amorphous HfO2 with 6.7 OH per nm², tetrakis(dimethylamido)hafnium adsorbed on a full inhibitor layer of isopropanol (bound by iPrOH + OH* → C3H7O* + H2O; 5.0 per nm²), 1.19 nm² cell; optB88-vdW//r2SCAN+rVV10 (remark: not checked against measurements; one patch of a glass that a learned potential made); energy of molecular adsorption, with negative values meaning bound: -1.00 eV
pristine TiN(100), TiBr4 adsorbed on a full inhibitor layer of aniline (bound by aniline → C6H6N* + ½ H2; 4.5 per nm²), less one molecule per cell,, in-plane cell area 1.78 nm²; optB88-vdW//r2SCAN+rVV10 (remark: not checked against measurements); energy of molecular adsorption, with negative values meaning bound: -0.76 eV
bare Cu(111), tricarbonyl(trimethylenemethane)ruthenium adsorbed on a full inhibitor layer of HCOOH (bound by HCOOH → CHO2* + ½ H2; 6.7 per nm²), less one molecule per cell,, 1.48 nm² cell; optB88-vdW//r2SCAN+rVV10 (remark: not checked against measurements); energy of molecular adsorption, with negative values meaning bound: -0.89 eV
amorphous Al2O3 at 7.2 OH·nm⁻² bearing the O-Ru(C6H6)(chd·H)* species left when Ru(C6H6)(chd) reacts with O-H* and the H goes onto the chd ring, reaction Ru(C6H6)(chd·H)* + H2 → Ru(chd·H)(H2)* + C6H6 (with the co-reactant's H-H bond parted), 1.11 nm² surface unit cell, gas-phase pressure of 10 Pa; transition-state theory on optB88-vdW//r2SCAN+rVV10 (remark: not checked against measurements; a higher saddle may lie on the way; a lower path may exist; one patch of a glass that a learned potential made; the slab has a lower form; with estimated vibrations); Arrhenius activation energy referenced to the adsorbed state at 250 °C: 0.95 eV; log10 of the first-order rate constant for reaction of the adsorbed species, in s⁻¹, at 250 °C: 2.9; log10 of the reactive sticking probability at 250 °C: -9.7
clean Mo(110), reaction C3H10NSi* → CH3* + C2H7NSi* at a full inhibitor layer of hexamethyldisilazane (bound by SiMe3(NHSiMe3) → SiC3H10N* + SiC3H9*; 1.3 per nm²), in-plane cell area 1.54 nm²; r2SCAN+rVV10 (remark: this method missed its lab check on layers' densities and losses; the products may lie far above their lowest places); energy of reaction to the adsorbed products: -0.58 eV
amorphous MoO3 with 4.1 OH per nm² (a model of molybdenum's native oxide), carrying the product of O-H* + Mo(NtBu)2(NMe2)2 → O-Mo(NtBu)2(NMe2)* + HNMe2, reaction Mo(NtBu)2(NMe2)* + H2 → MoH(NtBu)(NHtBu)(NMe2)*, 1.46 nm² surface unit cell, gas-phase pressure of 10 Pa; transition-state theory on r2SCAN+rVV10 (remark: not checked against measurements; from a constrained structure, not a true saddle; one patch of a glass that a learned potential made; with estimated vibrations); base-10 logarithm of the Arrhenius A factor for reaction from the adsorbed precursor state in s⁻¹ at 250 °C: 12.0; log10 of the first-order rate constant for reaction of the adsorbed species, in s⁻¹, at 250 °C: 0.5
clean W(110), reaction Hf(NMe2)4 → Hf(NMe2)3* + NMe2* (Hf(NMe2)4 = tetrakis(dimethylamido)hafnium) at a full inhibitor layer of imidazole (bound by imidazole → C3H3N2* + ½ H2; 6.1 per nm²), in-plane cell area 1.48 nm²; optB88-vdW//r2SCAN+rVV10 (remark: not checked against measurements; from a constrained structure, not a true saddle); transition-state energy relative to the separated reactants: 4.97 eV; energy barrier with respect to the adsorbed state: 5.83 eV; ETS(inhibited) − ETS(uninhibited), each at its best site: 7.93 eV
distorted cubic TaN(100), bare, reaction HfCp(OMe)3 → C8H13HfO3* + H* (by C-H scission, on the surface's metal atoms; HfCp(OMe)3 = (cyclopentadienyl)trimethoxohafnium), in-plane cell area 1.54 nm²; r2SCAN+rVV10 (remark: not checked against measurements; a structure isn't fully relaxed; its electronic state is in doubt; the ideal slab's distortion is peculiar to this cell); reaction energy before product desorption, relative to the separated reactants: -4.86 eV
wurtzite CoO(0001) with 5.7 bridging OH per nm² (a model of native cobalt oxide), reaction O-H* + HfCl4 → O-HfCl3* + HCl at a full inhibitor layer of (dimethylamino)trimethylsilane (bound by SiMe3(NMe2) + H* → SiC3H9* + C2H7N; 2.8 per nm²), less one molecule per cell,, in-plane cell area 1.40 nm²; r2SCAN+rVV10 (remark: not checked against measurements; from a constrained structure, not a true saddle; the products lie above the transition state); transition-state energy relative to the separated reactants: -2.39 eV; ETS(inhibited) − ETS(uninhibited), each at its best site: 0.13 eV
methyl-functionalized amorphous SiO2 (model of SiOCH) with 2.8 Si-CH3/nm² and 1.4 OH/nm², tris(tert-butoxy)(hydroxy)silane adsorbed on a full inhibitor layer of (dimethylamino)trimethylsilane (bound by SiMe3(NMe2) + H* → SiC3H9* + C2H7N; 0.7 per nm²), 1.45 nm² surface unit cell, gas-phase pressure of 10 Pa; transition-state theory on optB88-vdW//r2SCAN+rVV10 (remark: not checked against measurements; one patch of a glass that a learned potential made; the slab may have a lower form; with estimated vibrations); base-10 logarithm of the equilibrium fractional coverage of the intact adsorbate at 250 °C, without reactions: -4.3
hydroxylated rutile SnO2(110) (4.7 terminal and 4.7 bridging OH per nm²), reaction O-H* + RuO4 → O-RuO3(OH)*, in-plane cell area 1.29 nm²; optB88-vdW//r2SCAN+rVV10 (remark: r2SCAN+rVV10 missed its lab check on barriers; sensitive to the slab's thickness); energy barrier with respect to the adsorbed state: 1.07 eV; transition-state energy relative to the separated reactants: 0.58 eV
Si(100)-(2×1), with one NH2 and one H on each dimer, and every NH2 on the same side of the row, reaction Ru(tmm)(CO)3 → Ru(tmm)(CO)2* + CO (Ru(tmm)(CO)3 = tricarbonyl(trimethylenemethane)ruthenium) at a full inhibitor layer of butanethiol (bound by BuSH + NH2* → C4H9S* + NH3; 3.4 per nm²), 1.18 nm² cell; rev-vdW-DF2//r2SCAN+rVV10 (remark: not checked against measurements; a higher saddle may lie on the way); transition-state energy relative to the separated reactants: 2.00 eV; energy barrier with respect to the adsorbed state: 2.41 eV; ETS(inhibited) − ETS(uninhibited), each at its best site: 0.79 eV
bare Ru(0001), reaction CH3S* → CH3* + S* at a full inhibitor layer of methanethiol (bound by MeSH → CH3S* + ½ H2; 6.3 per nm²), 1.57 nm² cell; transition-state theory on rev-vdW-DF2//r2SCAN+rVV10 (remark: r2SCAN+rVV10 missed its lab check on layers' densities and losses; the product can fall back, so it assumes a further step that takes 1 s; the products may lie far above their lowest places; with estimated vibrations); log10(net TOF / s⁻¹) at 150 °C, without competing reactions: 0.4; log10(net TOF / s⁻¹) at 350 °C, without competing reactions: 0.0; log10(net TOF / s⁻¹) at 450 °C, without competing reactions: -0.1
a-Si3N4 with an areal density of 4.3 per nm² for NH2 and 4.3 per nm² for NH, reaction N-H* + Hf(NMe2)4 → N-Hf(NMe2)3* + HNMe2 (Hf(NMe2)4 = tetrakis(dimethylamido)hafnium) at a full inhibitor layer of pinacolborane (bound by HBpin + H* → BC6H12O2* + H2; 1.7 per nm²), 1.16 nm² surface unit cell, gas-phase pressure of 10 Pa; transition-state theory on r2SCAN+rVV10 (remark: not checked against measurements; its edge-sharing tetrahedra may be unusually reactive; one patch of a glass that a learned potential made; the slab has a lower form; with estimated vibrations); log10(net TOF / s⁻¹) at 150 °C, without competing reactions: -14.6; log10(net TOF / s⁻¹) at 250 °C, without competing reactions: -13.4; log10(net TOF / s⁻¹) at 350 °C, without competing reactions: -12.6
disordered RuO2 layer on Ru(0001), with 3.8 OH per nm² (a model of ruthenium's native oxide), carrying the product of MoCl5 → MoCl4* + Cl*, H2 adsorbed, 1.57 nm² cell; r2SCAN+rVV10 (remark: a structure isn't fully relaxed; one patch of a glass that a learned potential made; the precursor's own reaction is doubtful); smallest adsorbate–substrate H–H separation: 2.16 Å; net charge of the adsorbed molecule by Bader charge analysis: 0.00 e
hydroxylated (0001) surface of wurtzite ZnO with 5.6 bridging OH groups per nm², tricarbonyl(trimethylenemethane)ruthenium adsorbed on a full inhibitor layer of (dimethylamino)trimethylsilane (bound by SiMe3(NMe2) + H* → SiC3H9* + C2H7N; 2.8 per nm²), less one molecule per cell,, 1.44 nm² surface unit cell, gas-phase pressure of 10 Pa; transition-state theory on ωB97M-V//r2SCAN+rVV10 (remark: not checked against measurements; the polar slab has an unscreened field; with estimated vibrations); base-10 logarithm of the equilibrium fractional coverage of the intact adsorbate at 250 °C, without reactions: -5.8
hydroxylated hexagonal La2O3(0001) (10.0 OH/nm²), MoCl5 adsorbed, in-plane cell area 1.20 nm²; transition-state theory on rev-vdW-DF2//r2SCAN+rVV10 (remark: not checked against measurements; includes a rearrangement of the surface; the slab has a lower form; the surface has many forms, and lower ones may exist); Arrhenius E_des for intact molecular desorption at 250 °C: 3.88 eV; log10 of the molecular desorption rate constant in s⁻¹ at 150 °C: -27.3; log10 of the molecular desorption rate constant in s⁻¹ at 250 °C: -18.5; log10 of the molecular desorption rate constant in s⁻¹ at 350 °C: -12.5; log10 of the molecular desorption rate constant in s⁻¹ at 450 °C: -8.2